Simulation summary

potassium scandium uranium selenide (K₃Sc₂USe₆) (space group C2/m)
functional: r2SCAN+rVV10
electron mass (along b): 0.61 m_e
electron mass (at 5° from the normal to the bc plane): 0.64 m_e
electron mass (at 5° from c): 1.1 m_e

copper manganese oxide (Cu₅Mn₂O₁₀) (space group P-1)
functional: r2SCAN+U
electron mass (at 16° from the normal to the ab plane): 3.5 m_e
electron mass (at 25° from the normal to the bc plane): 14 m_e
electron mass (at 3° from b): 21 m_e

Nd2TeS2 (space group P-3m1)
functional: r2SCAN+rVV10
electron mass (in the ab plane): 0.48 m_e
electron mass (along c): 0.81 m_e

iron tin fluoride (FeSnF₆) (space group P-1)
functional: r2SCAN+U
electron mass (at 6° from the normal to the ab plane): 0.59 m_e
electron mass (at 14° from the normal to the ac plane): 0.63 m_e
electron mass (at 8° from a): 0.65 m_e

C₉H₂₀LiN₃O₂S (space group P-1)
functional: r2SCAN+rVV10
electron mass (at 7° from a): 13 m_e

Bi₂Cu₂Al₂S₃Cl₈ (space group P6₃/m)
functional: r2SCAN+rVV10
electron mass (in the ab plane): 0.58 m_e
electron mass (along c): 0.63 m_e

strontium lead selenide (Sr₃PbSe₄) (space group Pmmm)
functional: r2SCAN+rVV10
electron mass (along b): 0.079 m_e
electron mass (along a): 2.3 m_e
electron mass (along c): 14 m_e

Rb₂PtBr₂Cl₄ (space group I4/mmm)
functional: r2SCAN+rVV10
electron mass (in the ab plane): 0.75 m_e
electron mass (along c): 0.45 m_e